Calculated properties

Compound, System, Theory, Remark, Result
RuCl₂(CO)(ads) on I-precovered Ru(0001) with an I areal density of 4.9 × 10^14 cm⁻², 1.02 nm² cell, rev-vdW-DF2, -, q_Bader(ads) -0.60 e; work function shift upon adsorption 0.55 eV; ω_max of the adsorbate (harmonic) 1952 1/cm
Co(EtCp) adsorbed on Co(0001), -, rev-vdW-DF2, -, q_Bader(ads) 0.08 e; ΔΦ_ads at an area of 0.85 nm² per adsorbate -0.95 eV; ω_max of the adsorbate (harmonic) 3151 1/cm
cyclo[C(CH₃)CH₂CH₂CHCH](ads) on Rh(111), -, rev-vdW-DF2, -, q_Bader(ads) -0.07 e; ΔΦ_ads at an area of 1.01 nm² per adsorbate -1.05 eV; ω_max of the adsorbate (harmonic) 3012 1/cm
SiH2(NEt2)2 adsorbed on α-cristobalite SiO2(101) with 2.4 OSiMe3 and 2.4 OH per nm², "coverage 0.61 per nm², intact", r²SCAN+rVV10, one of several forms of this termination, "total Bader charge summed over the adsorbate atoms, net of nuclear charge 0.01 e; shift in the local vacuum level above the surface upon adsorption 0.01 eV"
"imidazole adsorbed on hydroxylated anatase TiO2(001), with 4.7 terminal OH per nm²", "coverage 0.78 per nm², intact", r²SCAN+rVV10, the real surface's reconstruction is left out, "total Bader charge summed over the adsorbate atoms, net of nuclear charge 0.14 e; shift in the local vacuum level above the surface upon adsorption -1.13 eV"
"Hf(OiPr)4 adsorbed on W(110), with half a layer of O in threefold hollows (2×1)", "coverage 0.59 per nm², intact", r²SCAN+rVV10, -, "total Bader charge summed over the adsorbate atoms, net of nuclear charge 0.13 e; Δφ upon adsorption -0.91 eV"
H₂ on clean α-Al₂O₃(0001), "coverage 0.73 per nm², intact", r²SCAN+rVV10, -, "total Bader charge summed over the adsorbate atoms, net of nuclear charge 0.00 e; shift in the local vacuum level above the surface upon adsorption -0.22 eV"
"H₂O₂ adsorption on NH₂- and H-covered Si(100)-2×1, one NH₂ and one H per dimer, all NH₂ on the same side of the row", "coverage 0.85 per nm², intact", r²SCAN+rVV10, "at best metastable, as a reacted form is lower in r2SCAN+rVV10", "total Bader charge summed over the adsorbate atoms, net of nuclear charge -0.08 e; shift in the local vacuum level above the surface upon adsorption 0.07 eV"
BH₃(ads) on F-precovered Ir(111) with an F areal density of 7.8 × 10^14 cm⁻², 1.03 nm² cell, rev-vdW-DF2, -, q_Bader(ads) 0.17 e; work function shift upon adsorption -0.33 eV; ω_max of the adsorbate (harmonic) 1818 1/cm
Ta(NtBu)(NEt2)3 adsorbed on β-Si3N4(0001) with 6.0 OH and 6.0 NH per nm², "coverage 0.67 per nm², intact", r²SCAN+rVV10, "the surface is metastable, as it has a lower form; at best metastable, as a reacted form is lower in r2SCAN+rVV10", "total Bader charge summed over the adsorbate atoms, net of nuclear charge 0.12 e; shift in the local vacuum level above the surface upon adsorption -0.71 eV"
"trimethyl(pyrrolidino)silane adsorbed on TiN(111), with a full layer of NH in the places of the next N", "coverage 1.08 per nm², intact", r²SCAN+rVV10, an idealized termination, "total Bader charge summed over the adsorbate atoms, net of nuclear charge -0.01 e; Δφ upon adsorption -0.03 eV"
surface-bound SiBrI₂ on silicon-terminated Mo₃Si(110), -, rev-vdW-DF2, -, q_Bader(ads) -0.35 e; ΔΦ_ads at an area of 1.35 nm² per adsorbate 0.14 eV; ω_max of the adsorbate (harmonic) 408 1/cm